| formula | case | theory | average length of the bonds undergoing the stretching vibration [Å] |
|---|---|---|---|
| 2×1-reconstructed (100) face of silicon with each row consisting of identically oriented OH–Si–Si–H dimers | band of the Si-H stretch of SiH bonded to three Si (2 modes per cell) at the reacting site before the step O-H* + MoO2Cl2 → O-MoO2Cl* + HCl, cell area 1.2 nm² | DFT-PBEsol | 1.507 |